When an O atom (bonded to 1 In and 2 Ga; 3.46 Å from the defect) at an O vacancy with one H 2.3 Å away (charge -1; as H on metal; the missing O was bonded to 1 In, 1 Ga and 1 Zn; the metals nearest to the vacant site are Ga at 1.6 Å, In at 1.8 Å, Zn at 2.6 Å, Zn at 2.9 Å and Ga at 3.4 Å) in amorphous In-Ga-Zn oxide (In:Ga:Zn = 2:1:1) is calculated with LAK on r²SCAN geometries (remark: such values missed their lab check; a learned potential made the glass; metals trap two of the electrons, and in HSE06 such forms are almost never as stable as charge +1), the quadrupole coupling C_Q of ¹⁷O is 4.79 MHz. When an O atom (bonded to 3 In and 1 Ga; 3.53 Å from the defect) at interstitial H (charge -1; as a hydroxyl; nearest metals In at 2.5 Å, In at 2.6 Å, Ga at 2.6 Å, In at 2.6 Å and In at 2.8 Å) in non-crystalline In–Ga–Zn oxide with [In]:[Ga]:[Zn] = 3:2:1 is calculated with r²SCAN (remark: such values missed their lab check; a learned potential made the glass; it may ionize in a larger cell; metals trap two of the electrons, and in HSE06 such forms are almost never as stable as charge +1), the quadrupole coupling C_Q of ¹⁷O is 1.56 MHz and the field-gradient asymmetry η is 0.75.